DFT results

Task: estimate the DFT-PBEsol result for TaNO [C2/m] (ε_biax = +3% in the (001) plane).
Answer: energy relative to the unstrained structure 34.54 meV atom⁻¹ and direction-averaged in-plane stress σip (positive for tension) 13.36 GPa